According to r2SCAN, silver in an interstitial position (Ag_i) in 4H-carborundum (#186) (4H polytype, charge +1, atom: C with 4 Si at 1.82 to 2.07 Å and 1 Ag at 2.11 Å, 2.1 Å from the defect) has a ground-state partial charge on carbon from Bader analysis of -2.50 e and a Δq_Bader(C) relative to the pristine bulk of 0.23 e.

According to r2SCAN on r2SCAN+rVV10 geometries, a C atom (bonded to 3 H and O) of intact adsorbed MeOH on AlN(0001) with 75% F coverage relative to the top-layer Al sites (at a coverage of 1.00/nm²) (remark: the slab has an unscreened polarization field; a bond of the surface opens) has an initial-state Bader charge of C (no core hole) of 0.40 e, a Bader charge on C in the core-hole state, including the charge of the hole of -0.59 e and an extra electrons in the adsorbate's Bader volumes with the core hole relative to the ground state (overestimate of charge transfer) of 0.12.

At the r2SCAN on r2SCAN+rVV10 geometries level, a C atom (in C6H18N3Zr; bonded to 3 H and N; one of 6 alike) of the adsorbed product of the step Ge-H* + Zr(NMe2)4 → Ge-Zr(NMe2)3* + HNMe2 on germanium (100) surface in the 2×1 reconstruction with one hydrogen atom bonded to each dimer atom (at a coverage of 0.78/nm²) (remark: the product may have lower forms) shows an initial-state Bader charge of C (no core hole) of 0.40 e, a Bader charge on C in the core-hole state, including the charge of the hole of -0.76 e, an extra electrons in the adsorbate's Bader volumes with the core hole relative to the ground state (overestimate of charge transfer) of 0.17 and a difference between the highest and lowest initial-state C 1s shifts of like atoms of 0.24 eV.

At the r2SCAN on r2SCAN+rVV10 geometries level, a C atom (in C9H17N2Zr; bonded to 3 H and N; one of 4 alike) of the adsorbed product of the step ZrCp(NMe2)3 → Zr(C5H5)(NMe2)2* + NMe2* on clean TiN(100) surface (at a coverage of 0.86/nm²) (remark: the program warned about the relaxation's electronic state; the product may have lower forms; the hole is probably overscreened in this small cell) shows a Bader charge on C in the core-hole state, including the charge of the hole of -0.79 e and an extra electrons in the adsorbate's Bader volumes with the core hole relative to the ground state (overestimate of charge transfer) of 0.70.